Q: What does HISS give for a (11-20) slab of Zn2HgS2Se [R3m, No. 160] (7.9 Å slab)?
A: The theoretical smallest direct gap is 2.732 eV.